First-principles data

Compound & Space group & System & Method & Remark & Binding energy of interstitial N to the vacancy (positive if they attract, without zero-point energy) [eV] & Binding energy of interstitial N to the vacancy (positive if they attract, with zero-point energy from r2SCAN) [eV] \\
\hline
hafnium diboride & P6/mmm & N at a vacancy trap on the Hf sublattice, N coordinated by 2 B & r²SCAN+rVV10 on rescaled r²SCAN geometries & not checked against measurements & 1.09 & 1.11 \\